Computed values

When Sn on C's site next to a vacancy of C in C (Fd-3m) (charge 0, spin 1, about D3d symmetry, nucleus: C with 4 C at 1.54 to 1.55 Å, 2.41 Å from the atom with the most spin, mean of 6 alike) is calculated with DD-PBE0 on HSE06 geometries, the carbon-13 contact hyperfine coupling is 6.21 MHz, the dipolar part of the ¹³C hyperfine interaction, (A∥ − A_iso)/2 is 1.24 MHz and the atomic spin population (Voronoi partitioning) is 0.017 electrons.

We ran PBEsol on HSE06 geometries on silicon-site osmium (Os_Si) in 4H-SiC (4H polytype, charge +2, spin 1, on the quasi-cubic site of Si, about C3v symmetry, nucleus: C with 1 Os at 1.94 Å and 3 Si at 1.94 Å, 1.94 Å from the atom with the most spin) and found that its carbon-13 contact hyperfine coupling is -6.28 MHz, its dipolar part of the ¹³C hyperfine interaction, (A∥ − A_iso)/2 is -2.20 MHz and its atomic spin population (Voronoi partitioning) is 0.106 electrons.